First-principles data

r2SCAN run on LaAg2Al2 in I4/mmm finished: ΔEf = -0.4 eV/atom
HISS run on infinite-layer NiLaO₂ finished: density of electronic states g(E) within roughly 0.2 eV on either side of the Fermi level = 0.040 states/eV per atom, spin polarization near the Fermi level = 73.18 %
BLYP run on In₃Au₂Ni in P3m1 finished: density of electronic states g(E) within roughly 0.2 eV on either side of the Fermi level = 0.399 states/eV per atom
r2SCAN run on Au₂Ni in Cmcm finished: atomic volume = 15 Å³ per atom